First-principles data

DFT (r2SCAN) gives Y4C2Sb (space group Cmcm) an EFG asymmetry parameter η at the C site of 0.57, an electric field gradient (EFG) Vzz at antimony nuclei of -9.93 ×10²¹ V/m², an EFG asymmetry parameter η at the Sb site of 0.04, an abs(CQ) for Sb of 130 MHz and a max. NQR freq. (Sb) of 39.1 MHz.
DFT (r2SCAN) gives ZrAuAl2 (space group Cmcm) an EFG asymmetry parameter η at the Zr site of 0.19, an electric field gradient (EFG) Vzz at gold nuclei of 20.9 ×10²¹ V/m² and an EFG asymmetry parameter η at the Au site of 0.76.
DFT (r2SCAN) predicts that Pt5Rh4Co (space group Pmmm, #47) has an EFG asymmetry parameter η at the Co site of 0.05.
DFT (r2SCAN) gives Pt2ScY (space group Amm2, #38) an EFG asymmetry parameter η at the Y site of 0.07.
DFT (r2SCAN) predicts that Pt4Ni3Cr2 (space group C2/m, #12) has an EFG asymmetry parameter η at the Cr site of 0.49.
DFT (r2SCAN) predicts that Ni2Pt5Zn (space group Pbam) has an EFG asymmetry parameter η at the Ni site of 0.67.
DFT (r2SCAN) gives Au2NbMg (space group P4/mmm, #123) an EFG asymmetry parameter η at the Au site of 0.00, an abs(CQ) for Au of 29.7 MHz and a max. NQR freq. (Au) of 14.9 MHz.
DFT (r2SCAN) gives Al3Au6La (space group P1, #1) an EFG asymmetry parameter η at the La site of 0.15.
DFT (r2SCAN) gives AlIr5Sc2Si2 (space group P4/mbm, #127) an EFG asymmetry parameter η at the Si site of 0.18.
DFT (r2SCAN) predicts that Co3Ni3Pt (space group P63/m) has an EFG asymmetry parameter η at the Ni site of 0.24.
DFT (r2SCAN) gives SnGa2Ba2 (space group C2/m, #12) an EFG asymmetry parameter η at the Sn site of 0.09.
DFT (r2SCAN) gives InAu4Pd (space group C2/m, #12) an EFG asymmetry parameter η at the Pd site of 0.04.
DFT (r2SCAN) gives CrPdPt2 (space group P4/mmm) an EFG asymmetry parameter η at the Pt site of 0.14.
DFT (r2SCAN) predicts that PtRhRuW (space group Pmmm, #47) has an EFG asymmetry parameter η at the Rh site of 0.20, an electric field gradient (EFG) Vzz at platinum nuclei of 3.98 ×10²¹ V/m² and an EFG asymmetry parameter η at the Pt site of 0.46.
DFT (r2SCAN) predicts that Ga7IrBa2 (space group P-4m2, #115) has an EFG asymmetry parameter η at the Ba site of 0.06, an electric field gradient (EFG) Vzz at iridium nuclei of 14.7 ×10²¹ V/m² and an EFG asymmetry parameter η at the Ir site of 0.00.
DFT (r2SCAN) gives Sn3Pt2PdYbCe2 (space group Amm2, #38) an EFG asymmetry parameter η at the Pd site of 0.75, a max. NQR freq. (Pd) of 5.55 MHz, an electric field gradient (EFG) Vzz at platinum nuclei of 40.3 ×10²¹ V/m² and an EFG asymmetry parameter η at the Pt site of 0.09.
DFT (r2SCAN) gives La2NiPtSi4 (space group Amm2) an EFG asymmetry parameter η at the Ni site of 0.05, an electric field gradient (EFG) Vzz at platinum nuclei of -5.10 ×10²¹ V/m² and an EFG asymmetry parameter η at the Pt site of 0.71.
DFT (r2SCAN) gives Ga2AgIr2MnTi2 (space group P-4m2, #115) an EFG asymmetry parameter η at the Ti site of 0.16, an electric field gradient (EFG) Vzz at manganese nuclei of -0.07 ×10²¹ V/m² and an EFG asymmetry parameter η at the Mn site of 0.00.
DFT (r2SCAN) gives IrRhCrW (space group Pmmm, #47) an EFG asymmetry parameter η at the W site of 0.58 and an EFG asymmetry parameter η at the Cr site of 0.31.
DFT (r2SCAN) predicts that La2Pt4AuP3 (space group P-4m2) has an EFG asymmetry parameter η at the La site of 0.11, an electric field gradient (EFG) Vzz at gold nuclei of 7.60 ×10²¹ V/m² and an EFG asymmetry parameter η at the Au site of 0.00.
DFT (r2SCAN) predicts that Ba2PdAu4Ga3 (space group P-4m2) has an EFG asymmetry parameter η at the Ba site of 0.05.